Calculated properties

## PdSb3 in Im-3, no. 204
r2SCAN meta-GGA results
density of states within about 0.4 eV of the Fermi level: 0.458 states/eV per atom

## NbMoSe4 in Pmma, no. 51, at 2 GPa
rVV10 results
remark: doubtful
density of states within about 0.4 eV of the Fermi level: 0.510 states/eV per atom

## HfTa3O8 in Pmmm
GGA-PBE results
density of states within about 0.4 eV of the Fermi level: 0.383 states/eV per atom

## Ni3AgN in Pm-3m, no. 221
r2SCAN meta-GGA results
density of states within about 0.4 eV of the Fermi level: 0.841 states/eV per atom

## TaHfW2N4 in Pmm2, no. 25, Pmm2 atomic arrangement with 67% mixed pairs
r2SCAN meta-GGA results
density of states within about 0.4 eV of the Fermi level: 0.236 states/eV per atom
energy relative to the Pmm2 order with 44% unlike pairs: -24.51 meV/atom

## CoCu5Sn6 in P-3m1, no. 164, +2% strain along the [1-100] axis, no transverse cell relaxation
GGA-PBE results
density of states within about 0.4 eV of the Fermi level: 0.477 states/eV per atom
energy relative to the unstrained cell: 2.602 meV/atom
uniaxial stress, positive in tension: 2.361 GPa

## Ti8C5 in R-3m, no. 166
RPBE results
density of states within about 0.4 eV of the Fermi level: 0.509 states/eV per atom

## Mn5Sn3 in P63/mcm, no. 193
AM05 results
density of states within about 0.4 eV of the Fermi level: 0.703 states/eV per atom
spin polarisation near the Fermi level: -39.97 %
largest spin moment on one atom: 3.362 μB

## VSiC2 in P3m1, no. 156
GGA-PBE results
density of states within about 0.4 eV of the Fermi level: 0.508 states/eV per atom

## MoReS3Se in P-6m2, no. 187, ε_biax = +2% in the (0001) plane
WC results
density of states within about 0.4 eV of the Fermi level: 0.464 states/eV per atom

## RuCo2NiSi8 in Pmmm, no. 47, ε_biax = -0.75% in the (001) plane
GGA-PBEsol results
density of states within about 0.4 eV of the Fermi level: 0.347 states/eV per atom
mean in-plane stress, positive in tension: -2.128 GPa

## Zr3CN2 in C2/m, C2/m order with 44% unlike pairs
DFT-LDA results
density of states within about 0.4 eV of the Fermi level: 0.290 states/eV per atom

## Ta3CN2 in Amm2
r2SCAN+rVV10 results
density of states within about 0.4 eV of the Fermi level: 0.225 states/eV per atom

## Ta2WMoSi8 in Cmm2, no. 35
SCAN results
density of states within about 0.4 eV of the Fermi level: 0.237 states/eV per atom

## VWMo2S8 in P-6m2, no. 187, using the TaWMo2S8 cell parameters
DFT-LDA results
density of states within about 0.4 eV of the Fermi level: 0.205 states/eV per atom
spin polarisation near the Fermi level: -6.96 %
largest spin moment on one atom: 0.313 μB

## Pt10AuAlP2 in Pmmm, no. 47, ε_biax = +0.75% in the (001) plane
GGA-PBE results
remark: doubtful
density of states within about 0.4 eV of the Fermi level: 0.457 states/eV per atom

## CrN in I4/mmm, no. 139, uniaxially strained by -2.4% along [110]
LAK results
density of states within about 0.4 eV of the Fermi level: 0.063 states/eV per atom
largest spin moment on one atom: 2.647 μB
expt.: unstrained CrN (orthorhombic, Pnma): ordered moment 2.4 μB (for Cr)

## CoCrO4 in Cmcm
r2SCAN meta-GGA results
density of states within about 0.4 eV of the Fermi level: 0.451 states/eV per atom
spin polarisation near the Fermi level: -5.96 %
largest spin moment on one atom: 1.728 μB

## MgPdTe4 in P21/c, no. 14, ε_biax = +0.5% in the (010) plane
GGA-PBE results
density of states within about 0.4 eV of the Fermi level: 0.467 states/eV per atom
energy relative to the unstrained cell: 0.294 meV/atom
mean in-plane stress, positive in tension: 0.313 GPa

## HfZr4V2N7 in Cm, no. 8, ε_biax = -2% in the (001) plane
GGA-PBEsol results
density of states within about 0.4 eV of the Fermi level: 0.397 states/eV per atom
energy relative to the unstrained cell: 16.35 meV/atom
mean in-plane stress, positive in tension: -12.19 GPa

## Co3NiSi8 in R-3m, no. 166, ε_biax = +2% in the (0001) plane
GGA-PBE results
density of states within about 0.4 eV of the Fermi level: 0.299 states/eV per atom
energy relative to the unstrained cell: 9.926 meV/atom
mean in-plane stress, positive in tension: 6.338 GPa

## CoNi3Si8 in Cmmm, no. 65, uniaxially strained by +3% along [010]
DFT-LDA results
density of states within about 0.4 eV of the Fermi level: 0.214 states/eV per atom

## TaMoPt4Si6 in Pm, +1.6% uniaxial strain along [001], other dimensions held
GGA-PBE results
density of states within about 0.4 eV of the Fermi level: 0.242 states/eV per atom
energy relative to the unstrained cell: 3.761 meV/atom
uniaxial stress, positive in tension: 4.856 GPa

## Nb2Mo2S3Se5 in P3m1, no. 156
DFT-LDA results
remark: doubtful
density of states within about 0.4 eV of the Fermi level: 0.381 states/eV per atom

## GaInNSb in P3m1, at 1 GPa
rVV10 results
density of states within about 0.4 eV of the Fermi level: 0.286 states/eV per atom

## CoAuAg2 in Pmm2, no. 25, AFM, alternating (100) planes
DFT-LDA results
density of states within about 0.4 eV of the Fermi level: 1.077 states/eV per atom
largest spin moment on one atom: 1.600 μB

## TaNb3O8 in C2/m
r2SCAN meta-GGA results
density of states within about 0.4 eV of the Fermi level: 0.421 states/eV per atom

## VZr in Pm-3m, no. 221
PBEsol+SOC results
density of states within about 0.4 eV of the Fermi level: 1.330 states/eV per atom
largest spin moment on one atom: 1.773 μB

## NbRuN2 in P-6, no. 174
GGA-PBE results
density of states within about 0.4 eV of the Fermi level: 0.636 states/eV per atom

## Fe8Co7Ni in P4/mmm, no. 123, ε_biax = +2% in the (001) plane
GGA-PBE results
density of states within about 0.4 eV of the Fermi level: 0.815 states/eV per atom
spin polarisation near the Fermi level: -62.72 %
largest spin moment on one atom: 2.790 μB
energy relative to the unstrained cell: 5.812 meV/atom
mean in-plane stress, positive in tension: 4.045 GPa

## Hf2Ag in Fmmm, no. 69
DFT-LDA results
density of states within about 0.4 eV of the Fermi level: 0.511 states/eV per atom

## TaSTe in F-43m, no. 216
r2SCAN meta-GGA results
remark: doubtful
density of states within about 0.4 eV of the Fermi level: 0.642 states/eV per atom